Simulation summary

According to optB86b-vdW, Ba2OS(11-20) surface (R-3m) (4.1 Å film) (remark: doubtful: it includes the strain energy of another functional's geometry) has a surface energy σ of 0.5 J m⁻².